| Crystal | Symmetry | Case | Functional | Remark | Substitutional energy [eV] |
|---|---|---|---|---|---|
| BaPtAuAs2 | Cmme | Sr substituting for Ba, 1 in 6 | DFT (PBEsol) | - | 0.17 |
| La3Ir8In | R3m | Ga substituting for In, 1 in 4 | DFT (PBEsol) | - | 0.10 |
| ordered Sb2SSe0.5Te1.5 | P1, #1 | point defect Cl_{Se}, sublattice concentration 1/4 | r²SCAN+D3(BJ) | doubtful | -0.54 |
| HfZrSn | P4/nmm, #129 | point defect Pb_{Sn}, sublattice concentration 1/8 | hybrid DFT (HSE06) | doubtful: it includes the strain energy of another functional's geometry | 0.73 |
| TaFe2Al | P4/mmm | Zn substituting for Al, 1 in 8 | DFT (r2SCAN) | - | 1.49 |
| ZrPtZn2 | F-43m | Ag substituting for Zn (next to 4 Pt and 4 Zn), 1 in 16 | hybrid DFT (HSE06) | doubtful: it includes the strain energy of another functional's geometry | 0.87 |
| Sr3Sn2O7 | Cmcm, #63 | point defect As_{O} (site 1 of 4), sublattice concentration 1/28 | r²SCAN+rVV10 | - | 7.58 |
| Rb2K2CdBi2 | R-3m, #166 | point defect Tl_{Cd}, sublattice concentration 1/4 | hybrid DFT (HSE06) | doubtful: it includes the strain energy of another functional's geometry | 0.99 |